{"formula": "zinc-blende Si₀.₅Ge₀.₅", "case": "Hᵢ–Oᵢ complex, an ordered alloy, charge 0, spin 1/2, about Cs symmetry, nucleus: Si with 4 Ge at 2.40 Å, 6.0 Å from the atom with the most spin, mean of 2 alike", "xc": "HSE06 hybrid DFT", "remark": "this charge is never the stable one; the isotropic part lacks core polarization", "principal ²⁹Si hyperfine value (smallest in size) [MHz]": -11.6, "principal ²⁹Si hyperfine value (middle in size) [MHz]": -12.0, "principal ²⁹Si hyperfine value (largest in size) [MHz]": -18.0}
{"formula": "β-Si₃N₄", "case": "S_N defect, charge -2, spin 1/2, on the N site with 3 Si at a mean 1.74 Å, about C1 symmetry, nucleus: Si with 3 N at 1.80 to 1.87 Å, 1 S at 2.22 Å and 1 Si at 2.44 Å, 2.87 Å from the atom with the most spin", "xc": "HSE06 hybrid DFT", "remark": "this charge is never the stable one; the isotropic part lacks core polarization", "principal ²⁹Si hyperfine value (smallest in size) [MHz]": -61.2, "principal ²⁹Si hyperfine value (middle in size) [MHz]": -63.3, "principal ²⁹Si hyperfine value (largest in size) [MHz]": -92.3}
{"formula": "diamond cubic Si", "sg": "Fd-3m, No. 227", "case": "Reᵢ defect, charge -1, spin 1, about Td symmetry, nucleus: Si with 4 Si at 2.35 to 2.36 Å, 5.94 Å from the atom with the most spin, mean of 12 alike", "xc": "HSE06 hybrid DFT", "remark": "sensitive to the k-mesh; the isotropic part lacks core polarization", "principal ²⁹Si hyperfine value (smallest in size) [MHz]": -7.34, "principal ²⁹Si hyperfine value (middle in size) [MHz]": -7.68, "principal ²⁹Si hyperfine value (largest in size) [MHz]": -8.65}
{"formula": "4H-SiC", "sg": "P63mc", "case": "interstitial Si, 4H polytype, charge -1, spin 1/2, about C1 symmetry, nucleus: Si with 4 C at 1.83 to 1.90 Å, 2.76 Å from the atom with the most spin", "xc": "HSE06 hybrid DFT", "remark": "this charge is never the stable one; the isotropic part lacks core polarization", "principal ²⁹Si hyperfine value (smallest in size) [MHz]": -19.5, "principal ²⁹Si hyperfine value (middle in size) [MHz]": -19.6, "principal ²⁹Si hyperfine value (largest in size) [MHz]": -24.0}